We ran r2SCAN meta-GGA on SrMg2Ga [Cmcm] and found that its unscreened Drude plasma frequency ħω_p is 3.64 eV, its minimum principal-axis bare plasma energy ħω_p,min is 3.30 eV, its lowest plasmon energy is 10.86 eV, its localized surface plasmon resonance quality factor −ε1/ε2 at 633 nm is 0.23, its solar absorptance of an opaque sample is 38 % and its fraction of daylight transmitted by a 10-nm-thick film is 18 %. When LiGd2Ru [Fm-3m] is calculated with r2SCAN meta-GGA, the unscreened Drude plasma frequency ħω_p is 3.91 eV, the lowest plasmon energy is 10.68 eV, the solar absorptance of an opaque sample is 47 %, the fraction of daylight transmitted by a 10-nm-thick film is 29 % and the mean imaginary dielectric constant ε₂ due to interband transitions at wavelengths of 800 to 2500 nm is 27. We ran r2SCAN+rVV10 on Ba3AuN [P2_1/m] and found that its unscreened Drude plasma frequency ħω_p is 1.46 eV, its minimum principal-axis bare plasma energy ħω_p,min is 1.11 eV, its lowest plasmon energy is 7.78 eV, its solar absorptance of an opaque sample is 61 %, its fraction of daylight transmitted by a 10-nm-thick film is 52 % and its spectral width of the hyperbolic regime is 0.00 eV. When Ti4SnP2S [P-6m2] is calculated with r2SCAN meta-GGA, the unscreened Drude plasma frequency ħω_p is 3.22 eV, the minimum principal-axis bare plasma energy ħω_p,min is 2.26 eV, the lowest plasmon energy is 19.25 eV, the localized surface plasmon resonance quality factor −ε1/ε2 at 633 nm is 0.24, the solar absorptance of an opaque sample is 44 % and the fraction of daylight transmitted by a 10-nm-thick film is 31 %. When Hf2BiAs [P6_3/mmc] is calculated with r2SCAN meta-GGA, the unscreened Drude plasma frequency ħω_p is 2.42 eV, the minimum principal-axis bare plasma energy ħω_p,min is 2.18 eV, the lowest plasmon energy is 17.89 eV, the solar absorptance of an opaque sample is 48 %, the fraction of daylight transmitted by a 10-nm-thick film is 29 % and the spectral width of the hyperbolic regime is 0.00 eV. We ran r2SCAN meta-GGA on Sr5Zn3 [P4/mmm] and found that its unscreened Drude plasma frequency ħω_p is 3.80 eV, its minimum principal-axis bare plasma energy ħω_p,min is 3.65 eV, its lowest plasmon energy is 9.01 eV, its localized surface plasmon resonance quality factor −ε1/ε2 at 633 nm is 1.2, its solar absorptance of an opaque sample is 34 % and its fraction of daylight transmitted by a 10-nm-thick film is 50 %. When YSc3Rh4 [R-3m] is calculated with r2SCAN meta-GGA, the unscreened Drude plasma frequency ħω_p is 4.75 eV, the lowest plasmon energy is 11.13 eV, the localized surface plasmon resonance quality factor −ε1/ε2 at 633 nm is 0.43, the solar absorptance of an opaque sample is 41 %, the fraction of daylight transmitted by a 10-nm-thick film is 45 % and the spectral width of the hyperbolic regime is 0.00 eV. We ran r2SCAN meta-GGA on NbW2Mo [Fm-3m] and found that its unscreened Drude plasma frequency ħω_p is 7.44 eV, its lowest plasmon energy is 15.15 eV, its localized surface plasmon resonance quality factor −ε1/ε2 at 633 nm is 0.14, its solar absorptance of an opaque sample is 35 %, its fraction of daylight transmitted by a 10-nm-thick film is 18 % and its mean imaginary dielectric constant ε₂ due to interband transitions at wavelengths of 800 to 2500 nm is 35. We ran r2SCAN meta-GGA on CaMgIn2 [P4/mmm] and found that its unscreened Drude plasma frequency ħω_p is 6.45 eV, its minimum principal-axis bare plasma energy ħω_p,min is 4.54 eV, its lowest plasmon energy is 11.32 eV, its localized surface plasmon resonance quality factor −ε1/ε2 at 633 nm is 1.1, its solar absorptance of an opaque sample is 27 % and its fraction of daylight transmitted by a 10-nm-thick film is 34 %. We ran r2SCAN meta-GGA on Ba2RhO4 [I4/mmm] and found that its unscreened Drude plasma frequency ħω_p is 2.60 eV, its minimum principal-axis bare plasma energy ħω_p,min is 0.26 eV, its lowest plasmon energy is 1.15 eV, its optical transparency window width ΔE above the plasmon is 0.15 eV, its solar absorptance of an opaque sample is 73 % and its fraction of daylight transmitted by a 10-nm-thick film is 73 %. When stibiopalladinite (Pd5Sb2) is calculated with r2SCAN meta-GGA, the unscreened Drude plasma frequency ħω_p is 2.12 eV, the lowest plasmon energy is 13.02 eV, the localized surface plasmon resonance quality factor −ε1/ε2 at 633 nm is 0.33, the solar absorptance of an opaque sample is 39 %, the fraction of daylight transmitted by a 10-nm-thick film is 30 % and the spectral width of the hyperbolic regime is 0.00 eV. When D019 Mn3Ga [P6_3/mmc] is calculated with r2SCAN meta-GGA, the unscreened Drude plasma frequency ħω_p is 2.79 eV, the lowest plasmon energy is 14.82 eV, the solar absorptance of an opaque sample is 46 %, the fraction of daylight transmitted by a 10-nm-thick film is 30 % and the mean imaginary dielectric constant ε₂ due to interband transitions at wavelengths of 800 to 2500 nm is 39. When Mg7IrPt2 [P3m1] is calculated with r2SCAN meta-GGA, the unscreened Drude plasma frequency ħω_p is 5.05 eV, the minimum principal-axis bare plasma energy ħω_p,min is 4.34 eV, the lowest plasmon energy is 6.79 eV, the localized surface plasmon resonance quality factor −ε1/ε2 at 633 nm is 0.69, the solar absorptance of an opaque sample is 32 % and the fraction of daylight transmitted by a 10-nm-thick film is 26 %. When Nb4C2AsS [P-6m2] is calculated with r2SCAN meta-GGA, the unscreened Drude plasma frequency ħω_p is 4.64 eV, the minimum principal-axis bare plasma energy ħω_p,min is 3.49 eV, the lowest plasmon energy is 22.11 eV, the localized surface plasmon resonance quality factor −ε1/ε2 at 633 nm is 0.26, the solar absorptance of an opaque sample is 39 % and the fraction of daylight transmitted by a 10-nm-thick film is 29 %. We ran r2SCAN meta-GGA on Mg2AuAl [P6_3/mmc] and found that its unscreened Drude plasma frequency ħω_p is 4.93 eV, its minimum principal-axis bare plasma energy ħω_p,min is 3.24 eV, its lowest plasmon energy is 13.61 eV, its solar absorptance of an opaque sample is 43 %, its fraction of daylight transmitted by a 10-nm-thick film is 13 % and its spectral width of the hyperbolic regime is 0.24 eV. When YCrAl5 [P4/mmm] is calculated with r2SCAN meta-GGA, the unscreened Drude plasma frequency ħω_p is 5.03 eV, the minimum principal-axis bare plasma energy ħω_p,min is 4.69 eV, the lowest plasmon energy is 15.49 eV, the solar absorptance of an opaque sample is 44 %, the fraction of daylight transmitted by a 10-nm-thick film is 24 % and the spectral width of the hyperbolic regime is 0.00 eV. When LaRhN3 [Cmmm] is calculated with r2SCAN meta-GGA, the unscreened Drude plasma frequency ħω_p is 2.62 eV, the minimum principal-axis bare plasma energy ħω_p,min is 2.06 eV, the lowest plasmon energy is 11.63 eV, the solar absorptance of an opaque sample is 56 %, the fraction of daylight transmitted by a 10-nm-thick film is 31 % and the spectral width of the hyperbolic regime is 0.00 eV. When BaSr2LaIn4 [R-3m] is calculated with r2SCAN meta-GGA, the unscreened Drude plasma frequency ħω_p is 3.79 eV, the lowest plasmon energy is 9.91 eV, the localized surface plasmon resonance quality factor −ε1/ε2 at 633 nm is 0.43, the solar absorptance of an opaque sample is 38 %, the fraction of daylight transmitted by a 10-nm-thick film is 28 % and the spectral width of the hyperbolic regime is 0.00 eV. When HfAuZn2 [Cmcm] is calculated with r2SCAN meta-GGA, the unscreened Drude plasma frequency ħω_p is 4.15 eV, the minimum principal-axis bare plasma energy ħω_p,min is 3.28 eV, the lowest plasmon energy is 13.85 eV, the solar absorptance of an opaque sample is 42 %, the fraction of daylight transmitted by a 10-nm-thick film is 22 % and the spectral width of the hyperbolic regime is 0.00 eV. We ran r2SCAN meta-GGA on NbNiPt2 [Pmmn] and found that its unscreened Drude plasma frequency ħω_p is 3.88 eV, its minimum principal-axis bare plasma energy ħω_p,min is 2.78 eV, its lowest plasmon energy is 13.54 eV, its solar absorptance of an opaque sample is 41 %, its fraction of daylight transmitted by a 10-nm-thick film is 12 % and its spectral width of the hyperbolic regime is 0.00 eV. We ran r2SCAN meta-GGA on Nb4InC3 [P6_3/mmc] and found that its unscreened Drude plasma frequency ħω_p is 3.00 eV, its minimum principal-axis bare plasma energy ħω_p,min is 1.75 eV, its lowest plasmon energy is 17.62 eV, its solar absorptance of an opaque sample is 44 %, its fraction of daylight transmitted by a 10-nm-thick film is 13 % and its spectral width of the hyperbolic regime is 0.00 eV. We ran r2SCAN meta-GGA on BaSn5 [Immm] and found that its unscreened Drude plasma frequency ħω_p is 5.71 eV, its minimum principal-axis bare plasma energy ħω_p,min is 3.59 eV, its lowest plasmon energy is 12.13 eV, its localized surface plasmon resonance quality factor −ε1/ε2 at 633 nm is 0.77, its solar absorptance of an opaque sample is 27 % and its fraction of daylight transmitted by a 10-nm-thick film is 21 %. We ran r2SCAN meta-GGA on V3Mn4Co [P4/mmm] and found that its unscreened Drude plasma frequency ħω_p is 3.40 eV, its minimum principal-axis bare plasma energy ħω_p,min is 3.16 eV, its lowest plasmon energy is 9.63 eV, its solar absorptance of an opaque sample is 45 %, its fraction of daylight transmitted by a 10-nm-thick film is 21 % and its spectral width of the hyperbolic regime is 0.00 eV. We ran r2SCAN meta-GGA on Ca3Cu2Au9 [Immm] and found that its unscreened Drude plasma frequency ħω_p is 4.30 eV, its minimum principal-axis bare plasma energy ħω_p,min is 3.73 eV, its localized surface plasmon resonance quality factor −ε1/ε2 at 633 nm is 0.59, its solar absorptance of an opaque sample is 34 %, its fraction of daylight transmitted by a 10-nm-thick film is 35 % and its spectral width of the hyperbolic regime is 0.00 eV. When Pd2Sn4Sb [R-3m] is calculated with r2SCAN meta-GGA, the unscreened Drude plasma frequency ħω_p is 6.34 eV, the minimum principal-axis bare plasma energy ħω_p,min is 6.14 eV, the lowest plasmon energy is 13.39 eV, the localized surface plasmon resonance quality factor −ε1/ε2 at 633 nm is 0.84, the solar absorptance of an opaque sample is 24 % and the fraction of daylight transmitted by a 10-nm-thick film is 20 %. When MgCuSn2As4 [I-4] is calculated with r2SCAN+rVV10, the unscreened Drude plasma frequency ħω_p is 3.10 eV, the minimum principal-axis bare plasma energy ħω_p,min is 2.99 eV, the lowest plasmon energy is 15.34 eV, the solar absorptance of an opaque sample is 65 %, the fraction of daylight transmitted by a 10-nm-thick film is 45 % and the spectral width of the hyperbolic regime is 0.00 eV. We ran r2SCAN meta-GGA on Sc3Pt4Ge4 [Immm] and found that its unscreened Drude plasma frequency ħω_p is 2.86 eV, its minimum principal-axis bare plasma energy ħω_p,min is 2.13 eV, its lowest plasmon energy is 17.15 eV, its solar absorptance of an opaque sample is 52 %, its fraction of daylight transmitted by a 10-nm-thick film is 23 % and its spectral width of the hyperbolic regime is 0.00 eV. We ran r2SCAN meta-GGA on HoAu2 [I4/mmm] and found that its unscreened Drude plasma frequency ħω_p is 5.11 eV, its minimum principal-axis bare plasma energy ħω_p,min is 5.03 eV, its lowest plasmon energy is 11.19 eV, its solar absorptance of an opaque sample is 47 %, its fraction of daylight transmitted by a 10-nm-thick film is 24 % and its spectral width of the hyperbolic regime is 0.00 eV. When Mn3Fe [Pmmm] is calculated with r2SCAN meta-GGA, the unscreened Drude plasma frequency ħω_p is 4.30 eV, the minimum principal-axis bare plasma energy ħω_p,min is 2.85 eV, the lowest plasmon energy is 14.98 eV, the solar absorptance of an opaque sample is 43 %, the fraction of daylight transmitted by a 10-nm-thick film is 22 % and the spectral width of the hyperbolic regime is 0.00 eV. We ran r2SCAN meta-GGA on VCoRuAl [F-43m] and found that its unscreened Drude plasma frequency ħω_p is 2.84 eV, its lowest plasmon energy is 19.97 eV, its solar absorptance of an opaque sample is 44 %, its fraction of daylight transmitted by a 10-nm-thick film is 9 % and its mean imaginary dielectric constant ε₂ due to interband transitions at wavelengths of 800 to 2500 nm is 22. When Ba3Mg3Zn8 [Immm] is calculated with r2SCAN meta-GGA, the unscreened Drude plasma frequency ħω_p is 3.09 eV, the minimum principal-axis bare plasma energy ħω_p,min is 2.58 eV, the lowest plasmon energy is 10.55 eV, the localized surface plasmon resonance quality factor −ε1/ε2 at 633 nm is 0.74, the solar absorptance of an opaque sample is 31 % and the fraction of daylight transmitted by a 10-nm-thick film is 28 %. We ran r2SCAN meta-GGA on Nb5SnB2 [I4/mcm] and found that its unscreened Drude plasma frequency ħω_p is 2.79 eV, its lowest plasmon energy is 20.27 eV, its solar absorptance of an opaque sample is 45 %, its fraction of daylight transmitted by a 10-nm-thick film is 23 %, its spectral width of the hyperbolic regime is 0.00 eV and its mean imaginary dielectric constant ε₂ due to interband transitions at wavelengths of 800 to 2500 nm is 39.